Simulation summary

Q: What does r2SCAN on HSE06 geometries give for the F-Mo pair (F<sub>i</sub>–Mo<sub>In</sub>) in bixbyite indium sesquioxide (Ia-3, cubic) (charge 0, spin 1, on the In site with 6 O at a mean 2.19 Å, about C1 symmetry, nucleus: In with 6 O at 2.13 to 2.25 Å, 3.34 Å from the atom with the most spin)?
A: The e²Qq/h of ¹¹⁵In is 147 MHz and the spin-up minus spin-down electron count in the atom's Voronoi cell is 0.012 electrons.

Q: What does DD-PBE0 on HSE06 geometries give for the In-In pair (In<sub>Sn</sub>–In<sub>Sn</sub>) in tetragonal rutile stannic oxide (charge +1, spin 3/2, about C1 symmetry, nucleus: In with 6 O at 2.06 to 2.29 Å, part of the defect, 2.22 Å from the atom with the most spin) (remark: a lower, rearranged state exists; a state with opposed spins is lower; the ground state is unsure)?
A: The e²Qq/h of ¹¹⁵In is 162 MHz and the spin-up minus spin-down electron count in the atom's Voronoi cell is -0.008 electrons.

Q: What does HSE06 give for the Zr-In pair (Zr<sub>Hf</sub>–In<sub>Hf</sub>) in monoclinic hafnium dioxide (P2<sub>1</sub>/c, monoclinic) (charge +1, spin 1, about C1 symmetry, nucleus: In with 6 O at 2.08 to 2.33 Å, part of the defect, 2.2 Å from the atom with the most spin)?
A: The e²Qq/h of ¹¹⁵In is 125 MHz, the asymmetry parameter η is 0.87, the spin-up minus spin-down electron count in the atom's Voronoi cell is -0.003 electrons, the atomic s spin population ρ<sub>s</sub> (PAW sphere) is -0.008 electrons, the atomic p spin population ρ<sub>p</sub> (PAW sphere) is -0.008 electrons and the N<sub>d</sub>↑ − N<sub>d</sub>↓ in the atom's PAW sphere is 0.007 electrons.